* cubic KLi intermetallic (Pm-3m): WC density of states within about 0.4 eV of the Fermi level 0.631 states/eV per atom
* cubic Nb3W intermetallic (Fm-3m): DFT (PBEsol) density of states within about 0.4 eV of the Fermi level 0.992 states/eV per atom, highest zone-centre vibration of the computed cell 238.3 cm⁻¹
* tetragonal CoNiSi4 (cobalt nickel silicide) (P4/mmm): DFT-LDA density of states within about 0.4 eV of the Fermi level 0.215 states/eV per atom
* gamma-TiAl, superlattice period 1 + 1: DFT-LDA density of states within about 0.4 eV of the Fermi level 0.884 states/eV per atom, Drude plasma energy (mean over directions) 4.916 eV, Drude plasma energy (in the basal plane) 5.087 eV, Drude plasma energy (along c) 4.555 eV, resistivity times mean free path, ρλ (mean over directions) 8.601 10⁻¹⁶ Ω m², resistivity times mean free path, ρλ (in the basal plane) 7.997 10⁻¹⁶ Ω m²
* AlB2-type YB2 (P6/mmm): DFT-LDA density of states within about 0.4 eV of the Fermi level 0.343 states/eV per atom
* hcp Zn (P63/mmc): revTPSS density of states within about 0.4 eV of the Fermi level 0.223 states/eV per atom
* cubic O1 Te3 Zn4 (P-43m): r2SCAN meta-GGA (remark: doubtful) density of states within about 0.4 eV of the Fermi level 0.098 states/eV per atom
* fcc Pd: r2SCAN+rVV10 (remark: doubtful) density of states within about 0.4 eV of the Fermi level 1.567 states/eV per atom
* L12 Pt3Cd: DFT (PBEsol) density of states within about 0.4 eV of the Fermi level 0.808 states/eV per atom
* hexagonal WAl5 intermetallic (P6_322): DFT (PBEsol) density of states within about 0.4 eV of the Fermi level 0.186 states/eV per atom, shear modulus (Hill average) 103.4 GPa, Young's modulus (Hill average) 246.5 GPa, elastic constant C11 255.3 GPa, elastic constant C12 70.51 GPa, elastic constant C13 63.31 GPa
* L12 ScAl3: DFT-LDA density of states within about 0.4 eV of the Fermi level 0.316 states/eV per atom
* cubic TaAu3 intermetallic (Fm-3m): DFT (PBE) density of states within about 0.4 eV of the Fermi level 0.391 states/eV per atom
* hexagonal Na5Mg intermetallic (P-62m): PBE+D4 density of states within about 0.4 eV of the Fermi level 0.460 states/eV per atom
* cubic Y3PbS4 (yttrium lead sulfide) (Pm-3m): DFT (PBEsol) density of states within about 0.4 eV of the Fermi level 0.419 states/eV per atom, shear modulus (Hill average) 42.97 GPa, Young's modulus (Hill average) 110.8 GPa, highest zone-centre vibration of the computed cell 258.2 cm⁻¹, energy of mixing from YS and PbS in the Fm-3m structure 104.9 meV/atom, Poisson's ratio (Hill average) 0.289
* rocksalt NbC: PBE+SOC density of states within about 0.4 eV of the Fermi level 0.359 states/eV per atom
* cubic Mg4Ag3Au intermetallic (Im-3m): DFT (PBE) density of states within about 0.4 eV of the Fermi level 0.297 states/eV per atom, highest zone-centre vibration of the computed cell 243.8 cm⁻¹, energy of mixing from MgAg and MgAu in the Pm-3m structure -3.685 meV/atom
* rocksalt ZrC: DFT (PBE) density of states within about 0.4 eV of the Fermi level 0.152 states/eV per atom
* tetragonal HfNbC2 (hafnium niobium carbide) (P4/mmm): DFT-LDA (remark: doubtful) density of states within about 0.4 eV of the Fermi level 0.294 states/eV per atom, energy of mixing from HfC and NbC in the Fm-3m structure 3.022 meV/atom
* orthorhombic CaGa4 intermetallic (Fmmm): DFT (PBEsol) density of states within about 0.4 eV of the Fermi level 0.227 states/eV per atom, highest zone-centre vibration of the computed cell 257.2 cm⁻¹
* hcp Al: r2SCAN meta-GGA density of states within about 0.4 eV of the Fermi level 0.380 states/eV per atom
* cubic Rh3Pt intermetallic (Pm-3m): DFT (PBEsol) density of states within about 0.4 eV of the Fermi level 1.487 states/eV per atom, shear modulus (Hill average) 155.5 GPa, Young's modulus (Hill average) 396.9 GPa, highest zone-centre vibration of the computed cell 234.1 cm⁻¹, energy of mixing from Pt and Rh in the Fm-3m structure -15.86 meV/atom, Poisson's ratio (Hill average) 0.277
* α-Ta: revPBE density of states within about 0.4 eV of the Fermi level 1.262 states/eV per atom
* rhombohedral ZrNb2B6 (zirconium niobium boride) (R-3m): DFT (PBEsol) density of states within about 0.4 eV of the Fermi level 0.270 states/eV per atom, shear modulus (Hill average) 225.1 GPa, Young's modulus (Hill average) 534.0 GPa, highest zone-centre vibration of the computed cell 803.6 cm⁻¹, energy of mixing from ZrB2 and NbB2 in the P6/mmm structure 1.709 meV/atom, Poisson's ratio (Hill average) 0.186
* tetragonal HfTiN2 (hafnium titanium nitride) (P4/mmm), superlattice period 1 + 1: DFT (PBE) density of states within about 0.4 eV of the Fermi level 0.425 states/eV per atom, Drude plasma energy (mean over directions) 7.749 eV, Drude plasma energy (in the basal plane) 7.757 eV, Drude plasma energy (along c) 7.734 eV, resistivity times mean free path, ρλ (mean over directions) 6.380 10⁻¹⁶ Ω m², resistivity times mean free path, ρλ (in the basal plane) 6.411 10⁻¹⁶ Ω m²
* RuO2 (P42/mnm): DFT-LDA density of states within about 0.4 eV of the Fermi level 0.664 states/eV per atom
* B2 IrAl: LAK (remark: doubtful) density of states within about 0.4 eV of the Fermi level 0.215 states/eV per atom
* orthorhombic SrCaPd4P4 (strontium calcium palladium phosphide) (Cmmm): AM05 density of states within about 0.4 eV of the Fermi level 0.368 states/eV per atom, energy of mixing from SrPd2P2 and CaPd2P2 in the I4/mmm structure 3.261 meV/atom
* B2 VRu: r2SCAN meta-GGA (remark: doubtful) density of states within about 0.4 eV of the Fermi level 1.358 states/eV per atom
* cubic OsAl intermetallic (Pm-3m): rSCAN density of states within about 0.4 eV of the Fermi level 0.641 states/eV per atom
* In (Cmce): WC density of states within about 0.4 eV of the Fermi level 0.299 states/eV per atom
* rocksalt HfC: r2SCAN meta-GGA density of states within about 0.4 eV of the Fermi level 0.128 states/eV per atom, Drude plasma energy (mean over directions) 3.675 eV, resistivity times mean free path, ρλ (mean over directions) 27.96 10⁻¹⁶ Ω m²
* tetragonal LaPdPb2 intermetallic (P4/mmm): DFT-LDA density of states within about 0.4 eV of the Fermi level 0.605 states/eV per atom, shear modulus (Hill average) 27.74 GPa, Young's modulus (Hill average) 74.59 GPa, highest zone-centre vibration of the computed cell 153.7 cm⁻¹, Poisson's ratio (Hill average) 0.345, longitudinal speed of sound in a polycrystal 3.225 km/s